Calculated properties

We ran HSE06+D3 on a sheet of Y2O2BrI in P4mm (1 layer) (remark: doubtful) and found that its ionisation energy is 6.80 eV. When GeC7 in Cm, no. 8 is calculated with TPSS, the mean atomic volume is 7.3 A^3/atom. When the (11-20) surface of TaV3Ga2C2 in P3m1 (4.4 Å film) is calculated with r²SCAN+D3(BJ)-ATM, the workfunction is 4.00 eV. When a neutral Cu vacancy (V_Cu) in CuAsO4 in C2/c, no. 15 (36-atom cell) is calculated with DSH (remark: doubtful: the cells may be in different spin or electronic states, so their differences needn't come from the stated change), the theoretical widest band gap in the vicinity of the Fermi level is 1.624 eV and the theoretical electronic gap between occupied and empty levels is 0.960 eV. We ran DFT-r2SCAN on the KSnH(010) surface in P21/m, no. 11 (13.7 Å film) and found that its EA is 2.48 eV. We ran r²SCAN+SOC on a Hf substitutional on Y (Hf_Y) in YSc2Al in P4/mmm, no. 123 (1 in 8) and found that its energy of substitution is 0.08 eV. We ran DFT-PBEsol on K2MnH6 in Fm-3m, no. 225 and found that its theoretical bandgap energy is 2.39 eV. We ran rev-vdW-DF2 on the VRuCoGa(110) surface in P4mm, no. 99 (6.3 Å film) and found that its D(E) averaged from about 0.2 eV below to about 0.2 eV above E_F is 0.740 states/eV per atom and its maximum atom-resolved spin moment is 0.000 μB. When a Si substitutional on Te (Si_Te) in wurtzite cadmium(II) telluride in P63mc, no. 186 (1 in 18) is calculated with DFT-PBEsol, the energy of substitution is 3.14 eV. We ran DFT-HSE06 on Sc3PtNi2 in P4/mmm and found that its D(E) averaged from about 0.2 eV below to about 0.2 eV above E_F is 0.505 states/eV per atom. We ran DFT-r2SCAN on the CsScCdBr6(11-20) surface in P312, no. 149 (10.5 Å film) and found that its ionisation energy is 7.09 eV. We ran DFT-HSE06 on a neutral As-on-Ga antisite (next to 4 As) in Ga5NAs4 in Imm2 (30-atom cell, from the pure elements) (remark: doubtful: it includes the strain energy of another functional's geometry) and found that its defect formation enthalpy ΔH_f is 2.47 eV. We ran DFT-HSE06 on Ag2Au3Sn in C2, no. 5 (remark: doubtful: it includes the strain energy of another functional's geometry) and found that its formation energy per atom is -0.06 eV per atom. We ran EAM (force field) on the (11-20) surface of Pt2Cu3Al2 in R3m (4.1 Å film) and found that its surface energy per unit area is 2.05 J/m². We ran HSEsol+SOC on the perovskite-type cadmium metagermanate(100) surface (10.6 Å film) and found that its EA is 4.23 eV. When a neutral C vacancy (V_C) (6-fold site) in Y2FeC4 in Ibam, no. 72 (28-atom cell) is calculated with DFT-PBEsol, the D(E) averaged from about 0.4 eV below to about 0.4 eV above E_F is 0.339 states/eV per atom. When orthorhombic CuGeO3 in Pmma is calculated with PBEsol+SOC (remark: not the ground state), the maximum atom-resolved spin moment is 0.612 μB and the highest atom-resolved orbital moment m_L in absolute value is 0.057 μB. When a two-dimensional structure of PtS2Cl2 in C2/m, no. 12 (2 layers) is calculated with GW (G0W0 from r²SCAN), the theoretical lowest direct band-gap energy E_dir is 1.947 eV. When a neutral Cr vacancy (V_Cr) in TaWCr2 in P4/mmm, no. 123 (32-atom cell, from the pure elements) is calculated with DFT-r2SCAN, the defect formation enthalpy ΔH_f is 2.63 eV. When the MgNi2Cu3(0001) surface in R-3m, no. 166 (12.5 Å film) is calculated with HSEsol, the workfunction is 4.07 eV. When the Y6MoSb2(10-10) surface in P-62m, no. 189 (21.0 Å film) is calculated with DFT-PBEsol, the workfunction is 3.04 eV. When Au8Ag3Ga2 in Cmmm, no. 65 is calculated with DFT-PBEsol, the D(E) averaged from about 0.4 eV below to about 0.4 eV above E_F is 0.298 states/eV per atom, the isotropic shear modulus μ (Hill approximation) is 23.82 GPa, the VRH Young's modulus is 67.05 GPa, the Poisson's ratio (Voigt–Reuss–Hill average) is 0.407, the longitudinal acoustic velocity (polycrystalline average) is 3.274 km/s and the isotropic aggregate V_S is 1.293 km/s. We ran DFT-HSE06 on neutral B on the Ni site (B_Ni) in nickel monoboride in C2/c, no. 15 (32-atom cell, B-rich) (remark: doubtful: it includes the strain energy of another functional's geometry) and found that its defect formation enthalpy ΔH_f is 1.44 eV. We ran DFT-HSE06 on a (110)-oriented film of Mg2Sc3Ni2 (about 11 Å thick (on the ordered crystal's own axes), with Li for the outermost Mg) and found that its D(E) averaged from about 0.2 eV below to about 0.2 eV above E_F is 0.502 states/eV per atom, its spin polarization ratio near the Fermi energy is -4.60 % and its maximum atom-resolved spin moment is 0.610 μB.